Q: What does DFT (r2SCAN) give for Hf impurity in Si2Ta (space group P6_222) (rich limits from the elemental reference phases or the onset of spontaneous vacancy formation, neglecting secondary compound phases) (remark: this method missed its lab check; this route is in doubt)?
A: The Q (V_Ta mechanism, equilibrium, Ta-rich, from the most stable site) is 9.10 eV and the Q (V_Ta mechanism, equilibrium, Si-rich, from the most stable site) is 7.72 eV.